DFT results

Q: What does r²SCAN+rVV10 give for the band of the twist of NH2 bonded to Al and N (mixed with the rock of NH2 bonded to Al and N; one mode per cell) at the reacting site after the step N2H4(g) → N2H3* + H* (at two bonded surface atoms (bare Al and bare N)) on clean AlN(10-10) (1.2 nm² cell) (remark: the product may have lower forms)?
A: The proportion of the band due to the named motion is 71 %.

Q: What does r²SCAN+rVV10 give for a Cl atom (in BCl2; bonded to B) of reacted BCl3 (split into BCl2 (on Mo and O) and Cl (on Mo)) on Mo(110)-(2×1) with 0.5 ML of O in threefold hollow sites (coverage 0.89 per nm²) (remark: other products may be lower)?
A: The Cl-B bond distance is 1.73 Å and the z coordinate relative to the highest non-hydrogen atom of the slab without adsorbate is 3.2 Å.

Q: What does HSE06 on r²SCAN geometries give for an O atom (neighbours Zn at 2.03 Å (which has 5 O), In at 2.05 Å (6 O), In at 2.14 Å (4 O); 3.57 Å from the defect) at an O vacancy holding one H (charge -1; as H on metal; the missing O was bonded to 1 In, 1 Ga and 1 Zn; nearest metals Zn at 1.6 Å, In at 2.0 Å, Ga at 2.5 Å, Zn at 3.1 Å and Zn at 3.5 Å) in amorphous InGaZnO4 generated with a cooling rate of 270 K/ps (remark: such values missed their lab check; a learned potential made the glass; it may ionize in a larger cell; metals trap two of the electrons, and in HSE06 such forms are almost never as stable as charge +1; includes a lasting rearrangement of the glass)?
A: The ¹⁷O C_Q is 5.52 MHz and the quadrupolar asymmetry parameter η_Q is 0.06.

Task: estimate the DD-RSH-CAM result for a Hf substitutional on Si in 4H-carborundum (on the 2a site with 4 C neighbours at a mean 1.88 Å).
Answer: nearest-neighbour Hf–C distance, charge state 0 2.10 Å and off-center displacement of Hf (charge state 0) 0.06 Å